We ran PBEsol ΔSCF on r²SCAN+rVV10 geometries on a surface Ru atom (bonded to 9 Ru, and to 2 C and Mo of the adsorbate; 0.2 Å above the adsorbate-free surface's top heavy atom; one of 2 alike) beside reacted Mo(C6H6)2 (split into C12H10Mo (on Ru) and 2 × H (on Ru)) on pristine ruthenium (0001) substrate (coverage 0.99 per nm²) (remark: its lab check passed, but had no case like this; other products may be lower) and found that its ruthenium 3d5/2 electron binding energy below the Fermi level after calibration against a single experimental peak is 279.79 eV and its Ru 3d5/2 chemical shift referenced to the substrate's own Ru 3d5/2 line is -0.20 eV.

We ran RPBE ΔSCF on r²SCAN+rVV10 geometries on a surface Ru atom (bonded to 6 Al and 4 Ru, and to N and Hf of the adsorbate; 0.2 Å above the adsorbate-free surface's top heavy atom) beside intact adsorbed HfCp(NMe2)3 on clean (110) surface of RuAl (coverage 1.00 per nm²) (remark: its lab check passed, but had no case like this; partly dissociated, with a bond stretched by over 18%; its calibration, in a metal, may not carry over; at best metastable, as a reacted form is lower) and found that its ruthenium 3d5/2 electron binding energy below the Fermi level after calibration against a single experimental peak is 278.98 eV.